First-principles data

At the PW91 level, W2MoSi5Ge [C2] (remark: doubtful: it includes the strain energy of another functional's geometry) shows a mixing energy relative to W2MoSi6 and W2MoGe6 in the C222 structure of 14.38 meV atom⁻¹.